Calculated properties

We ran LAK on the (100) facet of MgTl$_{2}$SiSe$_{4}$ [I-42m, no. 121] (slab thickness = 7.9 Å) and found that its EA is 4.65 eV. We ran WC on the (001) surface of K2MgGeSe4 [I-42m] (10.0 Å film) and found that its EA is 4.42 eV. We ran hybrid DFT (HSE06) on the (110) facet of SrAsH [P2$_{1}$/m, no. 11] (slab thickness = 9.5 Å) and found that its EA is 2.38 eV. We ran hybrid DFT (HSE06) on a thin film exposing the (311) face of Li$_{2}$O (dilithium oxide) (thickness: approx. 14 Å) and found that its EA is 1.18 eV. When the (001) facet of K$_{2}$Ag$_{2}$GeS$_{4}$ [Fddd, no. 70] (slab thickness = 20.7 Å) is calculated with hybrid DFT (HSE06), the EA is 2.51 eV. When the (110) facet of GeTe$_{2}$ (germanium ditelluride) [I-42d, no. 122] (slab thickness = 8.3 Å) is calculated with SCAN, the EA is 4.19 eV. When a two-dimensional crystal of Pt$_{3}$TeS$_{4}$Se is calculated with rev-vdW-DF2 (remark: doubtful), the EA is 3.95 eV. We ran BEEF-vdW on a thin film exposing the (100) face of CaBi$_{2}$F$_{8}$ (≈8-Å-thick layer, indices in the ordered crystal's lattice basis) and found that its EA is 4.30 eV. When the (110) facet of MgCu$_{2}$SiS$_{2}$Se$_{2}$ [Fmm2, no. 42] (slab thickness = 13.8 Å) is calculated with DFT (r2SCAN), the EA is 4.16 eV. We ran DFT-PBEsol on a two-dimensional crystal of PbSnTe$_{2}$ [Amm2, no. 38] (1 ML) (remark: doubtful) and found that its EA is 3.32 eV. When the (11-20) facet of ordered AlP$_{0.25}$As$_{0.25}$Sb$_{0.5}$ [P3m1, no. 156] (slab thickness = 10.3 Å) is calculated with DFT (LDA), the EA is 4.13 eV. When the (001) facet of ordered Ge$_{0.25}$Si$_{0.75}$ [Pmmn, no. 59] (slab thickness 21.9 Å, H-passivated) is calculated with HSE12, the EA is 3.53 eV.